{"compound": "Mg2NiWO6", "space_group": "P2_1/c, no. 14", "method": "r2SCAN+U", "principal component of the electric field gradient at the magnesium site [×10²¹ V/m²]": -1.73, "EFG asymmetry parameter η at the Mg site": 0.46, "Mg quadrupolar coupling constant CQ (absolute value) [MHz]": 8.32, "highest zero-field quadrupole resonance frequency of the Mg nuclei [MHz]": 2.40, "principal component of the electric field gradient at the nickel site [×10²¹ V/m²]": -4.21, "EFG asymmetry parameter η at the Ni site": 0.67}
{"compound": "Pd2AuF6", "space_group": "C2/m", "method": "r2SCAN+rVV10", "mean combined spin moment of each Au atom and the polarization it induces [μ_B]": 1}
{"compound": "TlMnSnBr5", "space_group": "C2/c, no. 15", "method": "hybrid DFT (HSE06)", "calculated E_gap [eV]": 3.29}
{"compound": "Fe3Rh4Zn", "space_group": "R-3m, no. 166", "method": "DFT (r2SCAN)", "C_abs/V of a small sphere in water (400–700 nm) [μm²/μm³]": 9.6, "C_abs/V of a small sphere in water (700–1350 nm) [μm²/μm³]": 3.0}
{"compound": "Sr4GdBiO8", "space_group": "P2/m, no. 10", "method": "DFT (r2SCAN)", "density of states effective mass for electrons [m₀]": 0.59, "300 K effective density of conduction-band states NC [per cm³]": 1.1e+19, "energy difference from the first conduction band to the next with the same spin [eV]": 1.31, "hole effective mass mp* [m₀]": 3.5, "hole density-of-states effective mass [m₀]": 8.9, "300 K effective density of valence-band states NV [per cm³]": 6.7e+20}
{"compound": "Ca5Co3Si4O16", "space_group": "P-1, no. 2", "method": "r2SCAN+U", "bulk modulus divided by modulus of rigidity": 2.17, "longitudinal elastic wave velocity (vl) [km s⁻¹]": 7.17, "shear wave velocity [km s⁻¹]": 3.83, "average elastic wave velocity vm [km s⁻¹]": 4.28, "θ_Debye [K]": 548, "minimum phonon thermal conductivity [W m-1 K-1]": 1.5}
{"compound": "FeNiSn4", "space_group": "P4/mcc, no. 124", "method": "DFT (r2SCAN)", "mean atoms-in-molecules (AIM) basin volume for Fe [Å3]": 13.8, "mean atoms-in-molecules (AIM) basin volume for Ni [Å3]": 13.9, "mean atoms-in-molecules (AIM) basin volume for Sn [Å3]": 21.6}
{"compound": "Sm9Ga4", "space_group": "I4/m", "method": "DFT (r2SCAN)", "C_abs/V of a small sphere in water (400–700 nm) [μm²/μm³]": 15, "C_abs/V of a small sphere in water (700–1350 nm) [μm²/μm³]": 4.7}
{"compound": "RbCuCl3", "space_group": "C2/c", "method": "DFT (r2SCAN)", "hole effective mass at 9° from the c axis [m₀]": 11, "hole mass 9° off the bc-plane normal [m₀]": 19, "hole effective mass along [010] [m₀]": 40}
{"compound": "La2Zn7Sn", "space_group": "P-4m2, no. 115", "method": "DFT (r2SCAN)", "CIE L*": 80, "CIELAB a*": 0.00, "CIE 1976 b* coordinate": 1, "metric chroma C*ab": 2}
{"compound": "Cu5In", "space_group": "P-62m, no. 189", "method": "DFT (r2SCAN)", "copper 3d occupation number per atom": 9.8, "band center ε_3d − EF of occupied Cu states [eV]": -3.16, "indium 5s occupation number per atom": 1.3, "band center ε_5s − EF of occupied In states [eV]": -6.67, "indium 5p occupation number per atom": 2.9, "band center ε_5p − EF of occupied In states [eV]": -3.85}
{"compound": "Y2(CN2)3", "space_group": "R-3c, no. 167", "method": "r2SCAN shifted to the HSE06 gap", "refractive index in the long-wavelength limit": 1.89, "optical dielectric constant": 3.55, "n(589 nm)": 1.94, "static electronic birefringence": 0.564, "birefringence Δn at 589 nm": 0.625, "V-number": 24}
{"compound": "Cu2MgSiSe3S", "space_group": "Cm, no. 8", "method": "DFT (r2SCAN)", "mean atoms-in-molecules (AIM) basin volume for Cu [Å3]": 15.0, "mean atoms-in-molecules (AIM) basin volume for Mg [Å3]": 6.9, "mean atoms-in-molecules (AIM) basin volume for Si [Å3]": 8.3, "mean atoms-in-molecules (AIM) basin volume for Se [Å3]": 31.8, "mean atoms-in-molecules (AIM) basin volume for S [Å3]": 27.9}
{"compound": "Cr2Ge2O7", "space_group": "C2/m, no. 12", "method": "r2SCAN+U", "bulk modulus divided by modulus of rigidity": 2.54, "longitudinal elastic wave velocity (vl) [km s⁻¹]": 7.47, "shear wave velocity [km s⁻¹]": 3.80, "average elastic wave velocity vm [km s⁻¹]": 4.26, "θ_Debye [K]": 563, "minimum phonon thermal conductivity [W m-1 K-1]": 1.7}
{"compound": "NbCo2Ru", "space_group": "P4/mmm", "method": "DFT (r2SCAN)", "g(EF) [per eV per atom]": 0.58}
{"compound": "Sc2Pt3Si5", "space_group": "Ibam", "method": "DFT (r2SCAN)", "Re(ε) at 633 nm": 5.8, "ε″(633 nm)": 21}
{"compound": "MgInGaTe4", "space_group": "I-4", "method": "r2SCAN+rVV10", "in-plane (ab) electron effective mass [m₀]": 0.45, "me*[001] [m₀]": 0.81}
{"compound": "FeCoB", "space_group": "Fmmm, no. 69", "method": "DFT (r2SCAN)", "remark": "metallic, and in good metals electrons carry most of the heat", "electronic thermal conductivity at room temperature from the Wiedemann–Franz law (PBEsol) [W m-1 K-1]": 46, "bulk modulus divided by modulus of rigidity": 1.78, "longitudinal elastic wave velocity (vl) [km s⁻¹]": 7.65, "shear wave velocity [km s⁻¹]": 4.34, "average elastic wave velocity vm [km s⁻¹]": 4.82, "θ_Debye [K]": 694, "minimum phonon thermal conductivity [W m-1 K-1]": 2.1}
{"compound": "Zr2AsSe6", "space_group": "C2/m, no. 12", "method": "r2SCAN+rVV10", "g(EF) [per eV per atom]": 0.44}
{"compound": "CsTm2Cu3Se5", "space_group": "Cmcm", "method": "DFT (r2SCAN)", "remark": "4f levels left out", "calculated E_gap [eV]": 1.54}
{"compound": "Ba6Pd2Ge", "space_group": "Fmmm", "method": "r2SCAN+rVV10", "germanium 4p occupation number per atom": 4.2, "band center ε_4p − EF of occupied Ge states [eV]": -1.22}
{"compound": "β-TaON", "space_group": "P21/c", "method": "DFT (r2SCAN)", "density of states effective mass for electrons [m₀]": 0.94, "300 K effective density of conduction-band states NC [per cm³]": 2.3e+19, "energy separation between the two lowest conduction bands [eV]": 0.45, "hole effective mass mp* [m₀]": 1.5, "hole density-of-states effective mass [m₀]": 3.6, "300 K effective density of valence-band states NV [per cm³]": 1.7e+20}
{"compound": "Sr3MgIn2", "space_group": "P4/mmm", "method": "DFT (r2SCAN)", "g(EF) [per eV per atom]": 0.63}
{"compound": "DyNi4B", "space_group": "P6/mmm", "method": "DFT (r2SCAN)", "imaginary part of the interband dielectric function at 3 eV": 11, "imaginary part of the interband dielectric function at 5 eV": 7.0}